Calculated properties

At the DFT (r2SCAN) level, W2SiB2 (Cmmm) shows a mass density of 13.00 g/cm3, an energy above the convex hull of competing phases of 214 meV per atom, an atomization energy per atom of 6.74 eV atom⁻¹ and a N(EF) of 0.26 per eV per atom.

Measurements on CsDyCdTe3 (Cmcm) find a density of 5.956 g/cm³ (orthorhombic, calculated from X-ray cell). According to r2SCAN+rVV10, CsDyCdTe3 (Cmcm) has a mass density of 5.95 g/cm3 and an energy above the convex hull of competing phases of -21 meV per atom.